Simulation summary

Calculations on orthorhombic Pt2FeCa2 (Immm) with r²SCAN yield a net spin moment of 0.00 μ_B/atom.
With r²SCAN, we obtain for tetragonal PdRu (P4/nmm) an Im ε_inter at ħω = 0.5 eV of 136, an Im ε_inter at ħω = 0.75 eV of 80, an Im ε_inter at ħω = 1 eV of 85, an Im ε_inter at ħω = 1.25 eV of 69, an Im ε_inter at ħω = 1.5 eV of 55 and an Im ε_inter at ħω = 2 eV of 37.
With r2SCAN+rVV10, we obtain for monoclinic AlBiSe (P21/m) a bulk modulus divided by modulus of rigidity of 1.63, a longitudinal wave velocity of 2.49 km s⁻¹, a transverse speed of sound of 1.45 km s⁻¹, an average speed of sound of 1.61 km s⁻¹, a Debye temperature T_D of 154 K and a minimum lattice thermal conductivity κ_min of 0.31 W/m·K.
Calculations on hexagonal TbCsTe2 (P63/mmc) with r2SCAN+rVV10 (remark: 4f levels left out) yield a calculated E_g^dir of 2.34 eV, a calculated energy gap including spin-orbit interaction of 1.25 eV and a calculated smallest direct gap including spin–orbit coupling (SOC) of 2.02 eV.
With r²SCAN, we obtain for rhombohedral InLa3K4O8 (R-3m) a formation energy of -2.54 eV/atom.
Calculations on cubic ScMgCu3Se4 (P-43m) with r2SCAN + SOC yield a VB split-off energy of 0.047 eV, a VB spin splitting of 5 meV and a SOC-induced conduction-band spin splitting of 0.00 meV.
Calculations on triclinic C10H12Cl4MnN2 (P-1) with r2SCAN+rVV10 yield a N 2p orbital occupancy per atom of 2.8, a mean energy of the filled nitrogen 2p states measured from the valence band edge of -6.87 eV, a H 1s orbital occupancy per atom of 0.6, a mean energy of the filled hydrogen 1s states measured from the valence band edge of -6.56 eV, a Mn 3d orbital occupancy per atom of 5.3 and a mean energy of the filled manganese 3d states measured from the valence band edge of -1.57 eV.
Calculations on trigonal ZrPoS (P3m1) with r2SCAN+rVV10 yield a formation energy of -1.27 eV/atom.
Calculations on tetragonal InNaPo2 (I4/mcm) with r2SCAN+rVV10 yield an effective mass of electrons of 0.20 m0.
Calculations on tetragonal Ti5B2Bi (I4/mcm) with r²SCAN yield a net spin moment of 0.27 μ_B/atom.
With r²SCAN, we obtain for orthorhombic Pb3Cd3Th2 (Pmmm) an electric field gradient V_zz at Th of 2.00 ×10²¹ V/m², an EFG asymmetry parameter η at the Th site of 0.13, an absolute value of the nuclear quadrupole coupling constant of thorium of 151 MHz and a Th NQR frequency ν_NQR (highest line) of 45.0 MHz.
Calculations on the 119Sn Mössbauer spectrum of monoclinic SnAgYTe3 (P21/m) with r2SCAN+rVV10 yield a Sn Mössbauer isomer shift with respect to CaSnO3 or SnO2 of 3.78 mm/s, a Mössbauer quadrupole splitting of tin of 0.46 mm/s, an electric field gradient V_zz at Sn of -5.40 ×10²¹ V/m² and an EFG asymmetry parameter η at the Sn site of 0.45.
With r²SCAN, we obtain for tetragonal Sn4AuRh3La2 (P-4m2) a Bader partial charge averaged over La sites of 1.60 e, a Bader partial charge averaged over Rh sites of -1.05 e, a Bader partial charge averaged over Au sites of -0.95 e and a Bader partial charge averaged over Sn sites of 0.22 e.
Calculations on LaMnCrO6 (P-31c) with r2SCAN+U yield a formation energy of -2.42 eV/atom.
Calculations on KTc2O2F9 (P2/c) with HSE yield a largest magnitude of the magnetisation integrated over one Tc-centred atomic sphere of 0.46 Bohr magnetons and a largest magnitude of the magnetisation integrated over one O-centred atomic sphere of 0.10 Bohr magnetons.
Calculations on ScPd4Ag (C2/m) with r²SCAN yield a Bader partial charge averaged over Sc sites of 1.66 e, a Bader partial charge averaged over Pd sites of -0.40 e and a Bader partial charge averaged over Ag sites of -0.05 e.
With r²SCAN, we obtain for TiCo2 (P63/mmc) a Ti 3d orbital occupancy per atom of 2.9, an occupied Ti 3d band centre relative to E_F of -2.19 eV, a Co 3d orbital occupancy per atom of 7.8 and an occupied Co 3d band centre relative to E_F of -2.85 eV.
With r²SCAN, we obtain for orthorhombic IrNiCoV (Pmmm) a color coordinate L* of 86, a CIELAB a* of 0.00, a CIELAB b* of 0.00 and a CIELAB chroma of 0.00.
Calculations on orthorhombic CoCuTl2O4 (Fddd) with HSE yield a largest magnitude of the magnetisation integrated over one Co-centred atomic sphere of 1.69 Bohr magnetons.
With r²SCAN, we obtain for tetragonal Cu2Sr4BaN4 (P4/ncc) a volume per atom of 21.9 Å³ per atom.
Calculations on hexagonal SnFrSb (P63mc) with r2SCAN+rVV10 yield a nearest-neighbour Sn–Sb distance of 2.93 angstrom and a nearest-neighbour Fr–Sb distance of 3.84 angstrom.
Calculations on Co9FeO20 (P-1) with r2SCAN+U+rVV10 yield a net spin moment of 0.00 μ_B/atom.
With r²SCAN, we obtain for monoclinic InAu2Mg8 (C2/m) an avg. Bader vol. (Mg) of 9.8 Å3, an avg. Bader vol. (Au) of 53.6 Å3 and an avg. Bader vol. (In) of 55.3 Å3.
Calculations on trigonal RuLi2K3F9 (P-3m1) with r²SCAN yield an electron density-of-states effective mass of 25 m0, a CB effective density of states at 300 K of 3.1e+21 per cm³, an energy difference from the first conduction band to the next with the same spin of 0.00 eV, an energy separation to the opposite-spin conduction band minimum of 1.83 eV, a hole eff. mass of 27 m0 and a DOS effective mass m*_DOS (holes) of 15 m0.
With r2SCAN shifted to the HSE06 gap, we obtain for monoclinic Ga2BaSi2O8 (C2/c) a direct optical absorption onset E_onset at 1 μm⁻¹ of 6.69 eV, a calculated onset–gap separation (E_onset − E_gap) of 0.69 eV, a direct optical absorption onset E_onset at 10 μm⁻¹ of 7.31 eV, an optical absorption coefficient for vertical transitions at a wavelength of 589 nm of 0.00 per μm and a η_max of an ideal 0.5 μm thick solar cell (direct transitions only) of 0.0 %.
With r²SCAN, we obtain for tetragonal Al2Au2La (P4/nmm) a real part of the dielectric constant at a wavelength of 633 nm of -3.2 and an optical dielectric constant (imaginary part, 633 nm) of 13.
Calculations on La2MgIr4Sn3 (P-4m2) with r²SCAN yield a partial DOS of La 5d states at E_F per eV and La atom of 0.78, a partial DOS of La 4f states at E_F per eV and La atom of 0.10, a partial DOS of Ir 5d states at E_F per eV and Ir atom of 0.45, a partial DOS of Sn 5s states at E_F per eV and Sn atom of 0.049 and a partial DOS of Sn 5p states at E_F per eV and Sn atom of 0.46.
Calculations on monoclinic AuNaS3 (C2/c) with r2SCAN shifted to the HSE06 gap yield a refractive index n along [010] at λ = 589 nm of 2.21, a refractive index at 589 nm at 9° to the c axis of 2.34 and a n (λ = 589 nm, E nearly ⊥ bc) of 2.89.
With r²SCAN, we obtain for YMg4Zn2 (P42/mnm) an unscreened Drude plasma frequency ħω_p of 3.85 eV, an unscreened plasma energy (minimum over polarisation directions) of 3.57 eV, a position of the lowest plasmon resonance of 11.76 eV, a localized surface plasmon resonance quality factor −ε_1/ε_2 at 633 nm of 0.97, an α_s (opaque sample) of 28 % and a daylight transmission at 10 nm thickness of 25 %.
Calculations on monoclinic Cr2LiF6 (Pc) with r2SCAN+U yield an effective mass of electrons of 12.00 m0.
Calculations on Ba2Pd4AgSb3 (P-4m2) with r²SCAN yield a calculated energy gap including spin-orbit interaction of 0.00 eV.
With r2SCAN+rVV10, we obtain for trigonal TiNaKBr6 (P312) a formation energy of -1.55 eV/atom.